DFT results

When C11H7NO6 in P-1 is calculated with r2SCAN+rVV10, the mean net atomic charge of C from Bader analysis is 0.41 e, the mean net atomic charge of H from Bader analysis is 0.11 e, the mean net atomic charge of O from Bader analysis is -0.95 e and the mean net atomic charge of N from Bader analysis is 0.36 e.
We ran r²SCAN on Al2PtPd3La2 in P3m1 and found that its unscreened Drude plasma energy is 4.52 eV, its unscreened plasma energy (minimum over polarisation directions) is 3.52 eV, its lowest volume plasmon energy E_p is 12.17 eV, its LSPR quality factor −ε′/ε″ (λ = 633 nm) is 0.33, its total solar absorptance of an opaque surface is 40 % and its luminous transmittance T_lum for a 10 nm thin film is 45 %.
When RbCrS2O8 in P-3 is calculated with r2SCAN+U, the m* of holes parallel to the (001) plane is 11 m_e and the hole effective mass along the c axis is 24 m_e.
When zinc telluride (ZnTe) is calculated with r2SCAN with spin–orbit coupling, the SO split-off energy is 0.87 eV, the valence-band spin splitting is 0.00 meV and the magnitude of the conduction-band spin splitting is 0.00 meV.